Relaxed structures from a DFT study of Se on O's site in Zn2SnO4 (P4122)

They can include metastable forms and reference structures, such as a clean host or a free molecule. Learned potentials proposed many of the starting structures, and made any amorphous part.

A periodic cell (O63SeSn16Zn32, charge +2), relaxed in r2SCAN with forces of up to 0.27 eV/Å left:
112
Lattice="6.133 6.133 -8.6148 6.133 -6.133 -8.6148 -6.133 6.133 -8.6148" pbc="T T T"
Zn 4.751 6.095 -23.722
O 6.082 4.552 -23.588
O 4.452 5.947 -21.712
O 4.503 3.144 -21.624
O 7.677 3.26 -21.458
Zn 6.011 4.591 -21.491
Zn 4.082 7.636 -20.846
O 2.902 4.546 -19.499
Sn 7.544 2.884 -19.426
O 6.131 4.338 -19.413
O 9.075 1.525 -19.296
O 2.916 1.57 -19.298
O 2.931 7.708 -19.312
Zn 4.493 4.535 -18.295
O 1.565 0.054 -17.274
O 1.586 2.925 -17.303
O 7.7 2.897 -17.335
O 1.645 6.194 -17.291
O 4.703 6.253 -17.264
O 1.641 9.061 -17.302
O 4.556 0.03 -17.16
O 10.699 0.05 -17.151
Zn 6.118 1.342 -17.206
Sn 3.072 1.419 -17.234
Sn 9.19 1.405 -17.212
Zn 0.063 7.497 -17.223
Sn 3.134 7.573 -17.244
O 4.551 2.912 -17.144
Zn 1.576 4.586 -16.162
Zn 1.54 10.706 -16.151
Zn 7.717 4.431 -16.02
O 3.202 1.585 -15.16
O 9.316 1.583 -15.151
O 3.218 7.713 -15.163
Zn 4.715 0.012 -15.055
O -0.089 1.566 -15.148
O 6.048 1.562 -15.125
Sn -1.442 3.079 -15.121
Sn 4.69 3.074 -15.082
Zn -1.342 6.129 -15.054
Zn 4.79 6.144 -15.074
O -0.037 7.696 -15.143
Sn -1.424 9.186 -15.072
O 6.022 -1.552 -14.984
O -0.033 4.549 -15.023
O 3.248 4.613 -15.029
O 6.074 4.563 -15.011
O 3.13 -1.523 -14.905
Zn 1.55 1.778 -14.154
Zn 7.65 1.551 -14.007
Zn 1.564 7.689 -14.028
O -1.593 3.192 -13.053
Sn 9.091 -1.528 -12.983
O 4.577 3.249 -13.017
Sn 3.117 4.787 -12.955
O -1.526 6.032 -12.97
O 4.619 6.119 -12.983
O 4.48 -2.875 -12.942
Zn 6.064 -1.35 -12.88
O 7.664 -0.069 -12.878
O 4.47 -0.012 -12.935
O 1.675 3.301 -12.891
Sn -3.046 4.693 -12.913
Zn 0.043 4.735 -12.923
Zn 6.153 4.75 -12.913
O 1.584 6.114 -12.854
O 7.635 -2.968 -12.823
Sn 3.006 -1.379 -12.842
O 1.312 0.204 -12.803
O 7.747 3.182 -12.823
Zn 4.654 1.625 -11.839
Zn -1.592 7.638 -11.847
Se 0.284 1.036 -11.464
O 3.006 4.623 -10.861
Sn 7.551 -3.068 -10.75
O 2.858 -1.599 -10.795
O 6.178 -1.561 -10.817
Zn 7.525 -0.015 -10.764
Sn 1.657 3.096 -10.796
O 0.116 4.432 -10.823
O -3.164 4.544 -10.844
O 6.217 4.576 -10.821
O 6.19 -4.574 -10.692
O 6.241 1.566 -10.697
Sn 7.586 3.085 -10.745
Zn 1.366 6.051 -10.739
O 0.027 7.564 -10.714
O 3.102 1.629 -10.617
Zn 1.356 -0.536 -10.086
Zn 4.607 -1.574 -9.663
Zn -1.516 4.559 -9.691
Zn 4.63 4.588 -9.673
O 1.553 2.857 -8.728
O 1.555 6.16 -8.661
Zn 6.132 -4.769 -8.618
O 4.532 -3.22 -8.553
Sn 3.152 1.439 -8.584
O 4.614 0.04 -8.546
O -1.509 2.921 -8.497
O 4.602 2.944 -8.515
Zn 0.094 1.464 -8.355
O 1.615 0.086 -8.345
Zn 1.495 4.549 -7.529
O 3.237 1.567 -6.527
O 3.233 -1.572 -6.37
O -0.088 1.615 -6.386
Sn -1.494 3.098 -6.391
O 3.147 4.472 -6.424
Zn 1.593 1.528 -5.358
O 1.59 -0.08 -4.244
Zn -1.532 1.576 -3.221
Zn 1.397 0.006 -2.154

A periodic cell (O63SeSn16Zn32, charge +2), relaxed in r2SCAN with forces of up to 0.21 eV/Å left:
112
Lattice="6.133 6.133 -8.6148 6.133 -6.133 -8.6148 -6.133 6.133 -8.6148" pbc="T T T"
Zn 4.79 6.137 -23.702
O 6.125 4.588 -23.608
O 4.586 3.235 -21.598
O 4.545 6.063 -21.617
O 7.72 3.223 -21.463
Zn 6.147 4.801 -21.506
Zn 4.102 7.702 -20.762
O 2.915 4.555 -19.492
Sn 7.59 3.097 -19.387
O 6.26 4.672 -19.387
O 2.731 7.637 -19.35
O 2.924 1.581 -19.306
O 6.189 1.634 -19.34
O 9.071 1.6 -19.308
Zn 4.544 4.494 -18.364
O 1.568 0.064 -17.296
O 7.718 0.086 -17.298
O 1.572 2.931 -17.323
O 7.719 2.911 -17.327
O 1.477 6.154 -17.295
Sn 2.972 7.482 -17.285
O 1.617 9.066 -17.339
O 4.564 0.07 -17.19
O 10.725 0.083 -17.153
Zn 0.017 1.397 -17.224
Sn 3.056 1.444 -17.229
Zn 6.141 1.381 -17.244
Sn 9.223 1.446 -17.234
O 4.555 2.913 -17.157
O 4.378 6.02 -17.073
Zn 1.533 4.552 -16.157
Zn 7.769 4.402 -16.069
O 3.233 7.78 -15.257
O 3.206 1.58 -15.158
O 6.068 1.587 -15.152
O 9.343 1.601 -15.156
Zn 4.768 0.012 -15.105
O -0.037 1.581 -15.104
Sn -1.412 3.079 -15.086
Sn 4.692 3.083 -15.098
O 6.045 4.633 -15.091
Zn -1.34 6.146 -15.056
O -0.025 7.708 -15.122
O 9.386 -1.568 -14.99
O 3.153 4.526 -14.956
O -0.042 4.572 -14.986
Sn -1.379 9.218 -15.047
Zn 4.502 6.13 -14.95
Zn 1.576 1.592 -13.969
Zn 7.67 1.563 -14.031
Zn 1.562 7.711 -13.99
O 4.572 -2.95 -13.063
Sn 3.08 -1.464 -12.983
Zn 6.127 -1.394 -12.951
O 4.561 -0.074 -13.02
O -1.605 3.231 -13.026
O 4.568 3.211 -13.023
Zn 6.131 4.783 -12.957
O -1.557 6.08 -12.952
O 4.542 6.074 -12.957
O 7.69 -2.925 -12.857
Sn 9.184 -1.459 -12.939
O 7.689 -0.07 -12.921
O 7.703 3.215 -12.861
Sn 3.066 4.669 -12.891
Zn 0.017 4.766 -12.909
O 1.603 6.087 -12.886
O 1.601 -0.036 -12.817
O 1.58 3.199 -12.723
Zn 4.538 1.549 -11.892
Zn -1.563 7.711 -11.849
O 3.004 -1.608 -10.892
O 6.171 -1.578 -10.857
O -3.224 4.546 -10.877
Sn 7.563 -3.062 -10.775
Zn 7.389 0.003 -10.819
Sn 7.496 3.082 -10.79
O 3.02 4.625 -10.824
O 6.183 4.608 -10.844
O 0.122 4.691 -10.819
Zn 1.413 6.245 -10.813
O 6.191 -4.557 -10.718
Zn 1.669 -0.084 -10.728
O 2.876 1.573 -10.651
O 6.105 1.593 -10.723
Sn 1.551 3.233 -10.634
Se -0.499 1.745 -10.242
Zn -1.565 4.745 -9.838
Zn 4.607 -1.544 -9.663
Zn 4.639 4.601 -9.637
O -1.474 2.774 -8.962
O 1.777 -0.094 -8.646
Zn 6.114 1.395 -8.619
Sn 3.113 1.469 -8.556
O 1.739 3.007 -8.62
O 4.569 -3.192 -8.528
O 4.586 0.074 -8.545
O 4.623 2.941 -8.504
Zn 0.08 0.529 -8.159
Zn -4.57 4.583 -7.566
Zn 1.631 4.641 -7.521
O -0.071 1.505 -6.493
O 3.244 1.591 -6.5
Sn -1.372 3.046 -6.492
O -2.875 4.516 -6.458
O -0.051 4.552 -6.486
O 3.24 -1.561 -6.371
Zn 1.597 1.571 -5.359
Sn 3.058 -1.407 -4.322
O 1.554 -0.049 -4.269
Zn -1.548 1.574 -3.222
Zn 1.377 0.023 -2.161

A periodic cell (O159SeSn40Zn80, charge +4), relaxed in r2SCAN:
280
Lattice="6.133 12.266 -8.6148 6.133 12.266 8.6148 12.266 -6.133 -8.6148" pbc="T T T"
Zn 17.014 6.106 -15.191
O 18.331 7.699 -15.128
O 16.785 6.018 -13.149
O 16.834 3.218 -13.042
Sn 15.28 4.63 -13.028
O 16.785 9.316 -13.036
O 13.883 6.115 -12.889
Zn 18.401 10.838 -12.919
O 13.877 9.302 -12.833
Zn 16.068 7.651 -12.396
O 15.127 4.567 -10.932
O 15.19 10.675 -10.856
Zn 13.627 -0.01 -10.768
Sn 13.648 3.044 -10.787
O 12.313 4.572 -10.841
Zn 13.584 6.136 -10.782
Sn 13.637 9.245 -10.76
O 18.471 10.58 -10.802
O 12.3 10.74 -10.835
Zn 19.761 12.313 -10.807
O 12.305 1.546 -10.713
O 15.208 1.623 -10.667
O 12.305 7.71 -10.695
O 15.112 7.742 -10.701
O 18.443 13.823 -10.729
O 21.314 13.842 -10.708
Se 17.772 6.487 -10.636
Zn 16.512 4.197 -9.709
Zn 10.697 4.574 -9.692
Zn 10.686 10.722 -9.689
Zn 16.824 10.713 -9.703
O 17.031 6.231 -8.99
O 13.796 0.05 -8.67
O 13.88 2.956 -8.713
O 13.932 6.182 -8.677
O 7.721 9.039 -8.704
O 13.867 9.092 -8.69
O 7.694 12.334 -8.67
O 13.828 12.335 -8.68
O 19.966 12.302 -8.714
O 19.959 15.167 -8.711
Zn 12.263 -4.75 -8.628
Zn 12.244 1.381 -8.611
Sn 15.296 1.388 -8.584
O 10.725 6.191 -8.559
Zn 12.278 7.492 -8.611
Sn 9.216 7.56 -8.623
Sn 15.325 7.632 -8.64
O 16.941 8.958 -8.555
O 10.696 12.333 -8.556
O 16.829 12.304 -8.573
Zn 18.392 13.641 -8.624
Zn 12.263 13.656 -8.621
Sn 15.335 13.702 -8.628
Sn 21.466 13.69 -8.644
O 10.703 0.049 -8.547
O 10.702 2.928 -8.53
O 10.701 9.065 -8.536
O 16.826 15.188 -8.544
Zn 18.633 7.608 -8.26
Zn 7.708 10.693 -7.605
Zn 19.916 16.829 -7.589
Zn 13.811 -1.57 -7.545
Zn 7.71 4.576 -7.537
Zn 13.822 4.569 -7.504
Zn 13.802 10.753 -7.531
Zn 19.985 10.793 -7.479
O 15.556 7.629 -6.595
O 15.479 13.832 -6.558
O 21.6 13.82 -6.568
O 9.322 -4.537 -6.545
Sn 10.831 -3.048 -6.508
O 9.35 1.579 -6.536
O 12.21 1.572 -6.515
O 15.461 1.587 -6.523
Sn 10.833 3.074 -6.459
Zn 10.89 6.134 -6.46
O 6.085 7.704 -6.521
O 9.347 7.721 -6.545
O 12.231 7.704 -6.538
Sn 4.689 9.174 -6.518
Sn 10.842 9.199 -6.478
O 6.076 10.68 -6.488
Zn 10.896 12.281 -6.478
Zn 17.02 12.273 -6.469
O 9.332 13.848 -6.532
O 12.203 13.838 -6.511
O 18.34 13.821 -6.537
Sn 10.837 15.343 -6.478
Sn 16.968 15.329 -6.474
O 21.576 16.769 -6.456
Zn 17 18.383 -6.479
O 9.338 -1.565 -6.384
O 12.218 -1.575 -6.379
Zn 10.899 0.009 -6.448
O 6.098 4.591 -6.39
O 9.345 4.567 -6.374
O 12.214 4.573 -6.405
O 15.513 4.601 -6.382
O 18.344 7.692 -6.364
Sn 16.962 9.216 -6.433
O 9.32 10.693 -6.395
O 12.195 10.711 -6.397
O 15.464 10.653 -6.399
O 18.344 10.689 -6.417
O 12.209 16.843 -6.418
O 15.473 16.823 -6.393
O 18.341 16.834 -6.408
Zn 17.024 6.162 -6.236
Zn 19.877 19.976 -5.468
Zn 7.714 1.582 -5.373
Zn 13.804 1.556 -5.371
Zn 7.697 7.671 -5.409
Zn 13.823 7.68 -5.387
Zn 7.685 13.833 -5.404
Zn 13.837 13.828 -5.401
Zn 19.951 13.801 -5.415
Zn 6.156 10.852 -4.493
O 4.559 3.224 -4.362
O 10.687 3.213 -4.391
O 16.826 3.216 -4.369
O 4.572 6.087 -4.36
O 10.701 6.082 -4.373
O 10.662 9.338 -4.402
O 16.805 9.331 -4.387
Sn 9.205 10.827 -4.361
O 10.672 12.217 -4.352
O 16.828 12.2 -4.385
O 10.692 15.493 -4.403
O 16.827 15.468 -4.405
O 16.84 18.346 -4.377
O 10.724 18.362 -4.385
Zn 6.12 -1.357 -4.313
Sn 9.188 -1.411 -4.319
O 7.689 -0.054 -4.256
O 10.724 -0.088 -4.336
Sn 9.198 4.71 -4.306
Sn 15.317 4.686 -4.279
Zn 6.14 4.775 -4.289
Zn 12.257 4.761 -4.306
O 13.836 6.074 -4.266
O 16.827 6.055 -4.257
Sn 15.323 10.836 -4.314
Zn 12.265 10.897 -4.315
Zn 18.394 10.899 -4.293
O 13.826 12.209 -4.267
O 19.963 12.215 -4.251
Sn 9.23 17.003 -4.341
Zn 12.292 17.023 -4.321
Sn 15.34 16.962 -4.321
Zn 18.384 17.035 -4.326
O 13.846 18.338 -4.259
O 13.817 -0.088 -4.244
O 7.704 3.227 -4.221
O 13.839 3.202 -4.227
O 7.705 6.107 -4.228
O 13.845 9.33 -4.247
O 7.655 9.395 -4.201
O 19.979 9.365 -4.207
O 7.666 12.22 -4.152
O 19.94 15.448 -4.247
O 13.853 15.466 -4.232
O 7.736 15.43 -4.142
Zn 4.551 7.694 -3.261
Zn 16.829 13.822 -3.254
Zn 10.834 13.858 -3.295
Zn 4.574 1.567 -3.207
Zn 10.694 1.567 -3.246
Zn 10.727 7.684 -3.247
Zn 16.843 7.712 -3.179
Zn 10.717 19.951 -3.214
Zn 16.829 19.956 -3.242
Zn 7.513 0.032 -2.163
Sn 7.564 3.083 -2.151
Sn 13.68 3.069 -2.154
O 2.917 4.581 -2.221
O 6.193 4.597 -2.197
O 9.054 4.572 -2.238
O 12.315 4.572 -2.215
O 15.171 4.552 -2.223
Zn 13.635 6.134 -2.157
Sn 7.631 9.174 -2.16
Sn 13.702 9.199 -2.17
O 9.085 10.67 -2.241
O 12.331 10.705 -2.233
O 15.187 10.691 -2.25
O 18.446 10.699 -2.212
O 5.934 10.871 -2.195
Zn 13.668 12.27 -2.153
Sn 13.734 15.331 -2.159
O 12.362 16.829 -2.226
O 15.214 16.82 -2.25
O 9.168 16.912 -2.242
Zn 13.676 18.397 -2.161
Sn 13.702 21.452 -2.153
O 2.922 1.588 -2.067
O 6.192 1.586 -2.097
O 9.055 1.583 -2.081
Zn 7.506 6.139 -2.149
O 9.072 7.714 -2.073
O 12.32 7.707 -2.111
O 15.179 7.712 -2.076
O 18.469 7.705 -2.097
O 6.163 7.814 -2.102
Sn 19.832 9.212 -2.137
Zn 8.026 12.314 -2.121
O 12.347 13.838 -2.086
O 15.208 13.834 -2.068
Sn 7.775 15.481 -2.094
O 12.336 19.948 -2.104
O 15.202 19.972 -2.076
O 9.147 13.929 -2.029
Zn 4.57 4.575 -1.079
Zn 10.697 4.575 -1.088
Zn 16.83 4.574 -1.094
Zn 16.829 10.722 -1.09
Zn 10.819 16.876 -1.053
Zn 10.801 10.688 -1.033
O 1.569 2.928 -0.073
O 7.712 2.933 -0.086
O 7.681 6.217 -0.067
O 13.814 6.199 -0.062
O 7.701 9.119 -0.116
O 13.825 9.068 -0.095
O 13.844 12.323 -0.056
O 7.732 15.185 -0.073
O 13.86 15.193 -0.083
O 13.852 18.45 -0.058
Sn 3.062 1.438 0.002
O 10.684 6.193 0.043
O 16.815 6.206 0.02
Zn 6.128 7.501 0.011
Zn 12.246 7.508 -0.028
Sn 9.195 7.566 0.008
Sn 15.308 7.576 -0.012
O 7.772 12.366 -0.043
Zn 12.323 13.664 0.027
Sn 15.347 13.694 0.006
Zn 12.285 19.762 -0.011
O 10.687 21.31 0.044
O 4.547 2.931 0.081
O 4.561 6.191 0.059
O 4.563 8.989 0.136
O 10.669 9.066 0.081
O 16.81 9.061 0.06
O 10.744 12.324 0.06
Sn 9.309 13.728 0.075
O 10.719 15.231 0.116
O 10.712 18.464 0.066
Zn 7.691 4.572 1.065
Zn 7.697 10.702 1.123
Zn 13.824 10.708 1.067
Zn 4.785 6.147 2.149
O 6.088 7.729 2.099
O 9.315 7.732 2.062
O 12.162 7.695 2.063
O 12.219 13.841 2.114
O 9.354 13.87 2.111
O 3.193 4.556 2.229
Sn 4.7 9.2 2.198
Sn 10.815 9.208 2.154
O 9.339 10.71 2.244
O 12.211 10.689 2.213
O 6.037 10.755 2.175
Zn 10.927 12.27 2.193
Sn 10.872 15.357 2.2
Zn 10.898 18.407 2.155
O 9.35 16.824 2.254
Zn 7.694 7.688 3.248
Zn 7.77 13.836 3.352
O 10.695 9.344 4.223
Sn 9.204 10.832 4.324
O 10.689 12.222 4.261
Sn 9.205 16.983 4.329
O 7.703 9.347 4.387
Zn 6.141 10.867 4.36
O 7.693 12.191 4.378
O 6.2 10.69 6.431
O 9.056 10.683 6.385
Zn 7.509 12.263 6.475

A periodic cell (O63SeSn16Zn32, charge +4), relaxed in r2SCAN with forces of up to 0.28 eV/Å left:
112
Lattice="6.133 6.133 -8.6148 6.133 -6.133 -8.6148 -6.133 6.133 -8.6148" pbc="T T T"
Zn 4.802 6.099 -23.813
O 6.086 4.581 -23.581
O 4.599 3.249 -21.585
Sn 3.052 4.61 -21.507
Zn 6.24 4.597 -21.541
O 4.647 6.291 -21.461
O 7.755 3.197 -21.429
Zn 3.112 7.62 -21.046
O 2.942 4.589 -19.469
Sn 7.578 3.062 -19.363
O 6.243 4.625 -19.436
O 2.921 1.589 -19.332
O 6.194 1.573 -19.339
O 9.053 1.576 -19.302
O 2.773 7.688 -19.182
Zn 4.6 4.604 -18.291
O 7.704 0.046 -17.286
Sn 3.076 1.436 -17.264
Zn 6.102 1.363 -17.273
Sn 9.21 1.418 -17.252
O 1.59 2.942 -17.314
O 7.721 2.917 -17.293
O 4.557 0.045 -17.208
O 10.71 0.061 -17.205
O 4.546 2.949 -17.165
O 1.569 6.196 -17.183
O 4.625 6.231 -17.174
Sn 3.08 7.566 -17.162
O 1.57 9.073 -17.219
Zn 0.009 7.496 -17.144
Zn 7.693 4.535 -16.12
Zn 1.569 4.553 -16.127
O -0.038 1.547 -15.25
O 3.208 1.58 -15.187
O 5.987 1.554 -15.212
O 9.373 1.554 -15.157
Sn -1.393 3.053 -15.168
Zn 4.702 -0.014 -15.106
Sn 4.674 3.091 -15.1
O -0.062 7.69 -15.061
O 3.246 7.721 -15.116
Sn -1.407 9.197 -15.061
O 3.222 -1.562 -14.967
O 6.098 -1.535 -14.976
O 6.096 4.549 -14.977
O 3.207 4.572 -14.978
Zn -1.362 6.125 -15.025
Zn 4.766 6.142 -15.034
O 9.396 -1.527 -14.936
O -0.05 4.534 -14.943
Zn 7.581 1.549 -14.27
Zn 1.615 1.517 -14.101
Zn 1.6 7.7 -13.987
O 4.586 -2.908 -12.978
O 4.587 -0.033 -12.963
O -1.511 2.856 -12.958
O 4.558 3.211 -13.01
O 4.573 6.103 -12.966
Sn 3.119 -1.44 -12.893
Zn 6.14 -1.339 -12.903
O 7.87 0.04 -12.905
Sn 3.1 4.732 -12.918
Zn 0.073 4.832 -12.916
Zn 6.089 4.783 -12.908
O -1.557 5.999 -12.922
O 7.689 -2.91 -12.825
O 1.593 -0.081 -12.802
O 7.886 3.033 -12.788
O 1.612 3.214 -12.758
O 1.597 6.093 -12.838
Se -0.358 1.521 -12.405
Zn 4.584 1.576 -11.851
Zn -1.56 7.675 -11.819
O 6.188 4.591 -10.854
O 2.973 -1.598 -10.819
O 6.21 -1.531 -10.836
O -3.204 4.508 -10.838
O 0.07 4.493 -10.826
O 3.009 4.623 -10.829
Zn 1.389 6.171 -10.772
O 6.198 -4.546 -10.725
Sn 7.565 -3.05 -10.748
Zn 1.583 -0.126 -10.657
Sn 1.597 3.201 -10.681
Zn 7.45 -0.01 -10.612
O 2.839 1.555 -10.642
O 6.13 1.583 -10.643
Sn 7.493 3.096 -10.645
Zn 4.612 -1.54 -9.677
Zn -1.561 4.538 -9.667
Zn 4.624 4.581 -9.664
Zn 6.149 -4.763 -8.68
O 1.524 2.892 -8.665
O -4.55 6.186 -8.689
O 4.541 -3.194 -8.573
O 1.557 0.066 -8.634
O 4.56 0.045 -8.495
Sn 3.08 1.423 -8.544
O -1.516 2.891 -8.512
O 4.523 2.938 -8.501
Zn 0.042 1.367 -8.413
Zn -4.549 4.613 -7.51
Zn 1.559 4.615 -7.489
O 3.211 1.589 -6.483
O -0.046 1.576 -6.427
Sn -1.409 3.089 -6.423
O 3.239 -1.656 -6.283
Zn 1.557 1.556 -5.32
Sn 3.021 -1.411 -4.256
O 1.536 -0.083 -4.236
Zn -1.558 1.58 -3.223
Zn 1.38 0.028 -2.147

A periodic cell (O63SeSn16Zn32, charge +4), relaxed in HSE06:
112
Lattice="6.133 6.133 -8.6148 6.133 -6.133 -8.6148 -6.133 6.133 -8.6148" pbc="T T T"
Zn 4.788 6.123 -23.875
Zn 6.334 4.584 -21.79
O 4.627 3.261 -21.646
Sn 3.099 4.624 -21.511
O 7.753 3.211 -21.428
O 4.744 6.125 -21.33
Zn 3.447 7.81 -21.09
Se 5.369 6.311 -19.651
O 2.908 4.545 -19.465
Sn 7.633 3.073 -19.386
O 6.016 4.654 -19.441
O 2.932 1.61 -19.291
O 9.068 1.608 -19.302
O 6.209 1.666 -19.345
O 2.871 7.742 -19.234
Zn 4.237 4.534 -18.021
O 7.715 2.981 -17.35
O 1.551 0.081 -17.293
O 7.702 0.099 -17.301
Zn 6.104 1.393 -17.266
O 1.589 2.946 -17.318
O 1.604 9.076 -17.283
O 4.552 0.063 -17.202
O 10.694 0.115 -17.242
Sn 3.047 1.421 -17.222
Sn 9.196 1.467 -17.248
O 1.617 6.203 -17.248
Zn 0.028 7.504 -17.203
Sn 3.081 7.599 -17.178
O 4.527 2.899 -17.098
O 4.601 6.223 -17.068
Zn 1.531 4.575 -16.126
O 3.185 1.572 -15.155
O 6.011 1.56 -15.18
O 9.353 1.574 -15.162
Zn 4.728 -0.01 -15.114
O -0.099 1.564 -15.116
Sn -1.439 3.096 -15.108
O -0.072 7.725 -15.125
O 3.22 7.754 -15.134
Sn -1.437 9.207 -15.106
O -0.066 10.714 -15.108
O 3.241 -1.578 -14.992
O 6.101 -1.552 -14.986
Sn 4.663 3.06 -15.047
O 3.187 4.542 -14.976
O 6.061 4.541 -15
O -0.068 4.565 -14.994
Zn -1.362 6.142 -15.042
Zn 4.739 6.139 -15
O 9.407 -1.494 -14.945
Zn 7.589 1.566 -14.159
Zn 1.537 1.558 -14.006
Zn 1.561 7.651 -14.009
O -1.621 3.198 -13.053
O 4.583 -2.917 -12.998
O 4.619 -0.053 -12.96
O 4.552 3.226 -12.999
O -1.557 6.07 -12.954
O 4.545 6.08 -12.967
Sn 3.158 -1.444 -12.943
Zn 6.18 -1.355 -12.915
O 1.62 -0.112 -12.867
O 7.969 0.068 -12.853
Zn -0.01 4.712 -12.902
Sn 3.066 4.719 -12.938
Zn 6.111 4.784 -12.92
O 1.549 6.051 -12.852
O 7.731 -2.893 -12.827
O 7.862 3.071 -12.797
O 1.591 3.174 -12.75
Zn 4.662 1.591 -11.874
Zn -1.563 7.695 -11.835
O 2.948 -1.571 -10.861
O -3.207 4.552 -10.863
O 6.212 4.58 -10.858
O 2.991 4.65 -10.86
Sn 7.558 -3.067 -10.755
O 6.224 -1.538 -10.845
Zn 1.803 0.061 -10.83
O 0.08 4.498 -10.799
Zn 1.364 6.198 -10.797
O 6.21 -4.55 -10.727
Zn 7.506 0.016 -10.709
O 6.201 1.589 -10.676
O 2.948 1.664 -10.663
Sn 7.548 3.104 -10.712
Sn 1.604 3.229 -10.711
Zn 4.639 -1.54 -9.667
Zn -1.575 4.556 -9.687
Zn 4.635 4.617 -9.703
O 1.559 0.114 -8.76
O 1.538 2.907 -8.712
Zn 6.141 -4.708 -8.636
O 4.563 0.087 -8.553
Sn 3.097 1.455 -8.574
O 4.545 -3.185 -8.535
O -1.491 2.875 -8.518
O 4.514 2.969 -8.528
Zn 0.084 1.394 -8.35
Zn -4.52 4.601 -7.577
Zn 1.54 -1.537 -7.526
Zn 1.561 4.654 -7.51
O 3.19 1.63 -6.537
O 3.195 -1.551 -6.382
O -0.051 1.579 -6.401
Sn -1.408 3.079 -6.435
Zn 1.581 1.556 -5.315
Sn 3.068 -1.406 -4.314
O 1.561 -0.087 -4.251
Zn -1.539 1.557 -3.227
Zn 1.406 0.019 -2.158

A periodic cell (O63SeSn16Zn32, charge +3, net moment 1 μB), relaxed in HSE06:
112
Lattice="6.133 6.133 -8.6148 6.133 -6.133 -8.6148 -6.133 6.133 -8.6148" pbc="T T T"
Zn 4.769 6.114 -23.748
O 4.501 6.002 -21.723
O 4.562 3.186 -21.627
Zn 6.148 4.751 -21.563
O 7.74 3.189 -21.455
Zn 3.774 7.643 -21.023
O 2.944 4.551 -19.528
O 6.262 4.58 -19.459
Sn 7.603 3.024 -19.405
O 2.934 1.607 -19.288
O 6.192 1.584 -19.331
O 9.061 1.568 -19.279
O 2.793 7.752 -19.316
Zn 4.579 4.34 -18.494
O 4.849 6.47 -17.84
O 1.559 0.093 -17.283
O 7.691 0.077 -17.288
O 7.71 2.941 -17.339
O 1.593 2.963 -17.322
O 1.711 6.214 -17.279
Sn 3.064 7.686 -17.262
O 1.588 9.101 -17.313
O 4.545 0.088 -17.177
O 10.687 0.094 -17.159
Zn 6.119 1.393 -17.237
Sn 9.186 1.446 -17.216
Sn 3.047 1.45 -17.224
Zn 0.06 7.488 -17.208
O 4.527 2.957 -17.147
Zn 7.697 4.541 -16.123
Zn 1.565 4.586 -16.139
O 3.188 1.627 -15.167
O 6.018 1.617 -15.161
O 9.312 1.616 -15.157
O 3.293 7.652 -15.22
Zn 4.728 0.033 -15.083
O -0.079 1.585 -15.12
Sn -1.436 3.089 -15.109
Sn 4.667 3.115 -15.092
O 6.005 4.648 -15.073
O -0.025 7.689 -15.13
Sn -1.393 9.186 -15.064
O 3.191 -1.586 -14.993
O 6.059 -1.544 -15.016
O -0.044 4.55 -14.992
O 3.212 4.613 -14.96
Zn -1.341 6.123 -15.028
O -0.049 10.689 -15.014
Zn 4.721 6.198 -14.828
Zn 7.603 1.571 -14.07
Zn 1.541 1.548 -14
Zn 1.566 7.651 -13.98
O 4.535 -2.923 -13.009
Sn 9.167 -1.506 -12.989
O 4.55 -0.062 -12.985
O -1.639 3.186 -13.048
O 4.547 3.221 -13.02
Sn 3.069 -1.443 -12.944
Zn 6.131 -1.348 -12.913
O 7.757 -0.028 -12.888
Zn 0.002 4.695 -12.891
Sn 3.062 4.683 -12.888
Zn 6.128 4.749 -12.906
O -1.55 6.024 -12.941
O 4.543 6.057 -12.865
O 7.689 -2.928 -12.83
O 1.577 -0.056 -12.801
O 7.712 3.189 -12.833
O 1.566 6.033 -12.836
O 1.582 3.154 -12.728
Zn 4.601 1.56 -11.876
Zn -1.562 7.663 -11.853
O 2.987 -1.628 -10.865
O -3.22 4.538 -10.862
Sn 7.578 -3.051 -10.76
O 6.233 -1.542 -10.833
Zn 7.503 0.019 -10.77
Sn 7.494 3.112 -10.761
O 0.083 4.467 -10.775
O 2.978 4.574 -10.817
O 6.182 4.606 -10.817
Zn 1.361 6.145 -10.759
O 6.215 -4.534 -10.703
Zn 1.701 -0.13 -10.677
Se -0.553 1.075 -10.691
O 6.165 1.586 -10.69
Sn 1.58 3.144 -10.673
O 2.921 1.569 -10.638
Zn 4.642 -1.578 -9.681
Zn -1.587 4.611 -9.693
Zn 4.617 4.611 -9.639
O 1.62 2.898 -8.654
Zn 6.132 -4.722 -8.613
O 4.638 0.044 -8.552
O 1.647 0.079 -8.627
Sn 3.188 1.421 -8.574
O 4.544 -3.205 -8.532
O -1.526 2.921 -8.508
O 4.59 2.928 -8.511
Zn 0.287 1.449 -8.198
Zn -4.588 4.621 -7.544
Zn 1.556 4.632 -7.51
O 3.247 1.56 -6.528
O 3.207 -1.565 -6.37
Sn -1.442 3.115 -6.433
O 3.196 4.478 -6.411
O -0.084 1.586 -6.346
Zn 1.638 1.55 -5.302
Sn 3.054 -1.429 -4.309
O 1.561 -0.083 -4.245
Zn -1.543 1.586 -3.179
Zn 1.393 0.026 -2.147
